Computed values

Compound & Space group & Case & Method & Result \\
\hline
Ba$_2$LaTaO$_6$ & C2/m, #12 & - & DFT (r2SCAN) & formation energy -3.39 eV/atom \\
Ti$_2$Ge$_3$Si & C222$_1$, #20 & - & DFT (r2SCAN) & twice the first moment of the Eliashberg function α²F(ω) 202 meV²; α²F-weighted log-average phonon energy from r2SCAN, including any correction for SOC 22.4 meV \\
K$_3$Tl$_3$Bi$_2$ & Cmcm, #63 & (021) slab & DFT (r2SCAN) & specific surface energy 0.26 J m-2 \\
GaAl$_4$Sb$_5$ & I-4, #82 & temperature: 900, bands: hse06, carriers: holes, doping: 19 & perturbation theory (r²SCAN) & clamped-ion permittivity ε$_∞$ used for AMSET transport calculations 10.9 \\